{"formula": "α-Al2O3", "sg": "R-3c", "case": "W on Al's site, charge +3, no free-carrier scattering, 1e20 defects/cm³", "xc": "r2SCAN + T-matrix and Boltzmann transport", "remark": "this method missed its lab check on dopants that give free carriers; the defect's scattering is probably a little low", "average rate of phonon scattering by defects at 2 THz [ns⁻¹]": 7.4, "average rate of phonon scattering by defects at 3 THz [ns⁻¹]": 220, "average rate of phonon scattering by defects at 4 THz [ns⁻¹]": 430, "average rate of phonon scattering by defects at 6 THz [ns⁻¹]": 170, "average rate of phonon scattering by defects at 8 THz [ns⁻¹]": 210, "average rate of phonon scattering by defects at 12 THz [ns⁻¹]": 200}
{"formula": "C", "sg": "Fd-3m", "case": "Pd on C's site, charge +2, no free-carrier scattering, 1e20 defects/cm³", "xc": "PBEsol (partly with r2SCAN force constants) + T-matrix and Boltzmann transport", "remark": "the same calculation in r2SCAN missed its lab check on dopants that give free carriers; from a small supercell, whose images affect the defect strongly", "average rate of phonon scattering by defects at 4 THz [ns⁻¹]": 13, "average rate of phonon scattering by defects at 6 THz [ns⁻¹]": 770, "average rate of phonon scattering by defects at 8 THz [ns⁻¹]": 50, "average rate of phonon scattering by defects at 12 THz [ns⁻¹]": 40, "average rate of phonon scattering by defects at 16 THz [ns⁻¹]": 100, "average rate of phonon scattering by defects at 24 THz [ns⁻¹]": 110}
{"formula": "wurtzite AlN", "sg": "P63mc", "case": "interstitial molybdenum atom, with 1 × 10²⁰ cm⁻³ of charge-neutral defects", "xc": "HSE06 (partly with r2SCAN force constants) + T-matrix and Boltzmann transport", "remark": "the same calculation in r2SCAN missed its lab check; from a small supercell, whose images affect the defect strongly", "average rate of phonon scattering by defects at 2 THz [ns⁻¹]": 1.9, "average rate of phonon scattering by defects at 3 THz [ns⁻¹]": 11, "average rate of phonon scattering by defects at 4 THz [ns⁻¹]": 41, "average rate of phonon scattering by defects at 6 THz [ns⁻¹]": 160, "average rate of phonon scattering by defects at 8 THz [ns⁻¹]": 170, "average rate of phonon scattering by defects at 12 THz [ns⁻¹]": 220}
{"formula": "ZnInGaO4", "sg": "R3m", "case": "Nb on In's site, ordered model, charge +2, no free-carrier scattering, 1e20 defects/cm³", "xc": "PBEsol (partly with r2SCAN force constants) + T-matrix and Boltzmann transport", "remark": "the same calculation in r2SCAN missed its lab check on dopants that give free carriers; the defect's scattering is probably a little low; the change in the bonds probably reaches beyond the atoms calculated; the real, disordered material conducts heat much less well", "average rate of phonon scattering by defects at 0.5 THz [ns⁻¹]": 0.030, "average rate of phonon scattering by defects at 1 THz [ns⁻¹]": 0.41, "average rate of phonon scattering by defects at 1.5 THz [ns⁻¹]": 3.1, "average rate of phonon scattering by defects at 2 THz [ns⁻¹]": 53, "average rate of phonon scattering by defects at 3 THz [ns⁻¹]": 63, "average rate of phonon scattering by defects at 4 THz [ns⁻¹]": 80}
{"formula": "cubic BAs", "sg": "F-43m", "case": "selenium incorporated on the arsenic sublattice, +1 charge state, 1 × 10²⁰ defects per cm³, excluding phonon scattering by free carriers", "xc": "HSE06 (partly with r2SCAN force constants) + T-matrix and Boltzmann transport", "remark": "the same calculation in r2SCAN missed its lab check on dopants that give free carriers", "average rate of phonon scattering by defects at 1.5 THz [ns⁻¹]": 0.0062, "average rate of phonon scattering by defects at 2 THz [ns⁻¹]": 0.019, "average rate of phonon scattering by defects at 3 THz [ns⁻¹]": 0.10, "average rate of phonon scattering by defects at 4 THz [ns⁻¹]": 0.50, "average rate of phonon scattering by defects at 6 THz [ns⁻¹]": 3.2, "average rate of phonon scattering by defects at 8 THz [ns⁻¹]": 9.3}
{"formula": "3C-SiC", "case": "molybdenum incorporated on the silicon sublattice, charge state 0, 2 unpaired spins, defect concentration 1e20 cm⁻³", "xc": "HSE06 (partly with r2SCAN force constants) + T-matrix and Boltzmann transport", "remark": "the same calculation in r2SCAN missed its lab check; leaves out scattering by the defect's spin or reorientation; from a small supercell, whose images affect the defect strongly", "average rate of phonon scattering by defects at 2 THz [ns⁻¹]": 0.78, "average rate of phonon scattering by defects at 3 THz [ns⁻¹]": 10, "average rate of phonon scattering by defects at 4 THz [ns⁻¹]": 340, "average rate of phonon scattering by defects at 6 THz [ns⁻¹]": 87, "average rate of phonon scattering by defects at 8 THz [ns⁻¹]": 77, "average rate of phonon scattering by defects at 12 THz [ns⁻¹]": 70}
{"formula": "beta-Ga2O3", "sg": "C2/m", "case": "titanium incorporated on the gallium sublattice, 1×10²⁰ defects per cm³ on octahedral gallium sites, each of charge +1, ignoring scattering by free electrons and holes", "xc": "PBEsol (partly with r2SCAN force constants) + T-matrix and Boltzmann transport", "remark": "the same calculation in r2SCAN missed its lab check on dopants that give free carriers; the defect's scattering is probably a little low; the change in the bonds probably reaches beyond the atoms calculated", "average rate of phonon scattering by defects at 1.5 THz [ns⁻¹]": 0.39, "average rate of phonon scattering by defects at 2 THz [ns⁻¹]": 1.8, "average rate of phonon scattering by defects at 3 THz [ns⁻¹]": 10, "average rate of phonon scattering by defects at 4 THz [ns⁻¹]": 29, "average rate of phonon scattering by defects at 6 THz [ns⁻¹]": 32}
{"formula": "c-Si", "case": "substitutional yttrium impurity, charge state +1, off-center Y, free-carrier scattering neglected, defect concentration 1×10²⁰ cm⁻³", "xc": "r2SCAN + T-matrix and Boltzmann transport", "remark": "this method missed its lab check on dopants that give free carriers; rough, as its electronic state depends on the k-points; sensitive to a small gap between the defect's levels", "average rate of phonon scattering by defects at 1 THz [ns⁻¹]": 0.66, "average rate of phonon scattering by defects at 1.5 THz [ns⁻¹]": 16, "average rate of phonon scattering by defects at 2 THz [ns⁻¹]": 170, "average rate of phonon scattering by defects at 3 THz [ns⁻¹]": 92, "average rate of phonon scattering by defects at 4 THz [ns⁻¹]": 190, "average rate of phonon scattering by defects at 6 THz [ns⁻¹]": 160}
{"formula": "wurtzite GaN", "sg": "P63mc", "case": "Sc on Ga's site, neutral, 1e20 defects/cm³", "xc": "HSE06 (partly with r2SCAN force constants) + T-matrix and Boltzmann transport", "remark": "the same calculation in r2SCAN missed its lab check; from a small supercell, whose images affect the defect strongly", "average rate of phonon scattering by defects at 1 THz [ns⁻¹]": 0.064, "average rate of phonon scattering by defects at 1.5 THz [ns⁻¹]": 0.32, "average rate of phonon scattering by defects at 2 THz [ns⁻¹]": 0.98, "average rate of phonon scattering by defects at 3 THz [ns⁻¹]": 4.9, "average rate of phonon scattering by defects at 4 THz [ns⁻¹]": 16, "average rate of phonon scattering by defects at 6 THz [ns⁻¹]": 10}
{"formula": "BN", "sg": "F-43m", "case": "vacancy on N's site, +1 charge state, 1 × 10²⁰ defects per cm³, excluding phonon scattering by free carriers", "xc": "PBEsol (partly with r2SCAN force constants) + T-matrix and Boltzmann transport", "remark": "the same calculation in r2SCAN missed its lab check on dopants that give free carriers; the defect's scattering is probably a little low; from a small supercell, whose images affect the defect strongly; a lower structure may have been missed; this charge state may not be the stable one", "average rate of phonon scattering by defects at 3 THz [ns⁻¹]": 0.21, "average rate of phonon scattering by defects at 4 THz [ns⁻¹]": 0.72, "average rate of phonon scattering by defects at 6 THz [ns⁻¹]": 4.5, "average rate of phonon scattering by defects at 8 THz [ns⁻¹]": 21, "average rate of phonon scattering by defects at 12 THz [ns⁻¹]": 210, "average rate of phonon scattering by defects at 16 THz [ns⁻¹]": 130}
{"formula": "bixbyite In2O3", "case": "arsenic incorporated on the indium sublattice, In position of site symmetry S6, defect charge +2, defect density 1E20/cm³, electron-phonon scattering not included", "xc": "HSE06 (partly with r2SCAN force constants) + T-matrix and Boltzmann transport", "remark": "the same calculation in r2SCAN missed its lab check on dopants that give free carriers; the defect's scattering is probably a little low", "average rate of phonon scattering by defects at 0.5 THz [ns⁻¹]": 0.013, "average rate of phonon scattering by defects at 1 THz [ns⁻¹]": 0.21, "average rate of phonon scattering by defects at 1.5 THz [ns⁻¹]": 1.1, "average rate of phonon scattering by defects at 2 THz [ns⁻¹]": 3.9, "average rate of phonon scattering by defects at 3 THz [ns⁻¹]": 38, "average rate of phonon scattering by defects at 4 THz [ns⁻¹]": 87}
{"formula": "zinc-blende Ge0.5Si0.5", "sg": "F-43m", "case": "oxygen incorporated on the germanium sublattice, ordered host, q = 0, O relaxes off-site to an interstitial-like position next to a vacancy, n_def = 1 × 10²⁰ cm⁻³", "xc": "HSE06 (partly with r2SCAN force constants) + T-matrix and Boltzmann transport", "remark": "the same calculation in r2SCAN missed its lab check; from a small supercell, whose images affect the defect strongly; the real, disordered material conducts heat much less well", "average rate of phonon scattering by defects at 0.5 THz [ns⁻¹]": 0.062, "average rate of phonon scattering by defects at 1 THz [ns⁻¹]": 1.1, "average rate of phonon scattering by defects at 1.5 THz [ns⁻¹]": 9.5, "average rate of phonon scattering by defects at 2 THz [ns⁻¹]": 86, "average rate of phonon scattering by defects at 3 THz [ns⁻¹]": 83, "average rate of phonon scattering by defects at 4 THz [ns⁻¹]": 120}
{"formula": "zinc-blende InAs", "sg": "F-43m", "case": "germanium incorporated on the indium sublattice, +1 charge state, 1 × 10²⁰ defects per cm³, excluding phonon scattering by free carriers", "xc": "HSE06 (partly with r2SCAN force constants) + T-matrix and Boltzmann transport", "remark": "the same calculation in r2SCAN missed its lab check on dopants that give free carriers; the defect's scattering is probably a little low", "average rate of phonon scattering by defects at 0.5 THz [ns⁻¹]": 0.024, "average rate of phonon scattering by defects at 1 THz [ns⁻¹]": 0.71, "average rate of phonon scattering by defects at 1.5 THz [ns⁻¹]": 12, "average rate of phonon scattering by defects at 2 THz [ns⁻¹]": 50}
{"formula": "monoclinic HfO2", "case": "lithium incorporated on the hafnium sublattice, -3 charge state, 1 × 10²⁰ defects per cm³, excluding phonon scattering by free carriers", "xc": "PBEsol (partly with r2SCAN force constants) + T-matrix and Boltzmann transport", "remark": "the same calculation in r2SCAN missed its lab check on dopants that give free carriers; the defect's scattering is probably a little low; the host's anharmonic force constants fit less well than usual; rough, as an atom is too loosely held to be harmonic", "average rate of phonon scattering by defects at 1.5 THz [ns⁻¹]": 17, "average rate of phonon scattering by defects at 2 THz [ns⁻¹]": 56, "average rate of phonon scattering by defects at 3 THz [ns⁻¹]": 100, "average rate of phonon scattering by defects at 4 THz [ns⁻¹]": 100, "average rate of phonon scattering by defects at 6 THz [ns⁻¹]": 120, "average rate of phonon scattering by defects at 8 THz [ns⁻¹]": 130}
{"formula": "zinc-blende AlP", "case": "interstitial copper atom, +1 charge state, 1 × 10²⁰ defects per cm³, excluding phonon scattering by free carriers", "xc": "HSE06 (partly with r2SCAN force constants) + T-matrix and Boltzmann transport", "remark": "the same calculation in r2SCAN missed its lab check on dopants that give free carriers; the defect's scattering is probably a little low", "average rate of phonon scattering by defects at 1 THz [ns⁻¹]": 0.27, "average rate of phonon scattering by defects at 1.5 THz [ns⁻¹]": 2.4, "average rate of phonon scattering by defects at 2 THz [ns⁻¹]": 25, "average rate of phonon scattering by defects at 3 THz [ns⁻¹]": 100, "average rate of phonon scattering by defects at 4 THz [ns⁻¹]": 82, "average rate of phonon scattering by defects at 6 THz [ns⁻¹]": 69}
{"formula": "α-Ge", "case": "substitutional bismuth impurity, +1 charge state, 1 × 10²⁰ defects per cm³, excluding phonon scattering by free carriers", "xc": "PBEsol (partly with r2SCAN force constants) + T-matrix and Boltzmann transport", "remark": "the same calculation in r2SCAN missed its lab check on dopants that give free carriers; the host's gap nearly or wholly closes in this functional", "average rate of phonon scattering by defects at 0.5 THz [ns⁻¹]": 0.065, "average rate of phonon scattering by defects at 1 THz [ns⁻¹]": 2.5, "average rate of phonon scattering by defects at 1.5 THz [ns⁻¹]": 140, "average rate of phonon scattering by defects at 2 THz [ns⁻¹]": 40, "average rate of phonon scattering by defects at 3 THz [ns⁻¹]": 36, "average rate of phonon scattering by defects at 4 THz [ns⁻¹]": 18}
{"formula": "rutile SnO2", "sg": "P42/mnm", "case": "yttrium incorporated on the tin sublattice, -1 charge state, 1 × 10²⁰ defects per cm³, excluding phonon scattering by free carriers", "xc": "HSE06 (partly with r2SCAN force constants) + T-matrix and Boltzmann transport", "remark": "the same calculation in r2SCAN missed its lab check on dopants that give free carriers; the defect's scattering is probably a little low", "average rate of phonon scattering by defects at 1.5 THz [ns⁻¹]": 0.42, "average rate of phonon scattering by defects at 2 THz [ns⁻¹]": 2.0, "average rate of phonon scattering by defects at 3 THz [ns⁻¹]": 49, "average rate of phonon scattering by defects at 4 THz [ns⁻¹]": 28, "average rate of phonon scattering by defects at 6 THz [ns⁻¹]": 48, "average rate of phonon scattering by defects at 8 THz [ns⁻¹]": 65}
{"formula": "MgO", "sg": "Fm-3m", "case": "platinum incorporated on the magnesium sublattice, charge state 0, 2 unpaired spins, defect concentration 1e20 cm⁻³", "xc": "HSE06 (partly with r2SCAN force constants) + T-matrix and Boltzmann transport", "remark": "the same calculation in r2SCAN missed its lab check; leaves out scattering by the defect's spin or reorientation", "average rate of phonon scattering by defects at 2 THz [ns⁻¹]": 9.5, "average rate of phonon scattering by defects at 3 THz [ns⁻¹]": 280, "average rate of phonon scattering by defects at 4 THz [ns⁻¹]": 280, "average rate of phonon scattering by defects at 6 THz [ns⁻¹]": 60, "average rate of phonon scattering by defects at 8 THz [ns⁻¹]": 47, "average rate of phonon scattering by defects at 12 THz [ns⁻¹]": 130}
{"formula": "B4 ZnO", "case": "sulfur incorporated on the oxygen sublattice, with 1 × 10²⁰ cm⁻³ of charge-neutral defects", "xc": "HSE06 (partly with r2SCAN force constants) + T-matrix and Boltzmann transport", "remark": "the same calculation in r2SCAN missed its lab check", "average rate of phonon scattering by defects at 1.5 THz [ns⁻¹]": 0.99, "average rate of phonon scattering by defects at 2 THz [ns⁻¹]": 6.2, "average rate of phonon scattering by defects at 3 THz [ns⁻¹]": 43, "average rate of phonon scattering by defects at 4 THz [ns⁻¹]": 31}
{"formula": "ZB GaAs", "case": "interstitial nickel atom, with 1 × 10²⁰ cm⁻³ of charge-neutral defects", "xc": "HSE06 (partly with r2SCAN force constants) + T-matrix and Boltzmann transport", "remark": "the same calculation in r2SCAN missed its lab check", "average rate of phonon scattering by defects at 0.5 THz [ns⁻¹]": 0.021, "average rate of phonon scattering by defects at 1 THz [ns⁻¹]": 0.55, "average rate of phonon scattering by defects at 1.5 THz [ns⁻¹]": 8.0, "average rate of phonon scattering by defects at 2 THz [ns⁻¹]": 61, "average rate of phonon scattering by defects at 3 THz [ns⁻¹]": 71, "average rate of phonon scattering by defects at 4 THz [ns⁻¹]": 18}
{"formula": "cubic GaSb", "case": "aluminum incorporated on the gallium sublattice, with 1 × 10²⁰ cm⁻³ of charge-neutral defects", "xc": "r2SCAN + T-matrix and Boltzmann transport", "remark": "this method missed its lab check", "average rate of phonon scattering by defects at 0.5 THz [ns⁻¹]": 0.0074, "average rate of phonon scattering by defects at 1 THz [ns⁻¹]": 0.16, "average rate of phonon scattering by defects at 1.5 THz [ns⁻¹]": 2.5, "average rate of phonon scattering by defects at 2 THz [ns⁻¹]": 13, "average rate of phonon scattering by defects at 3 THz [ns⁻¹]": 1.8}
{"formula": "AlSb", "sg": "F-43m", "case": "magnesium incorporated on the aluminum sublattice, -1 charge state, 1 × 10²⁰ defects per cm³, excluding phonon scattering by free carriers", "xc": "PBEsol (partly with r2SCAN force constants) + T-matrix and Boltzmann transport", "remark": "the same calculation in r2SCAN missed its lab check on dopants that give free carriers; the defect's scattering is probably a little low", "average rate of phonon scattering by defects at 0.5 THz [ns⁻¹]": 0.048, "average rate of phonon scattering by defects at 1 THz [ns⁻¹]": 1.5, "average rate of phonon scattering by defects at 1.5 THz [ns⁻¹]": 64, "average rate of phonon scattering by defects at 2 THz [ns⁻¹]": 41, "average rate of phonon scattering by defects at 3 THz [ns⁻¹]": 10}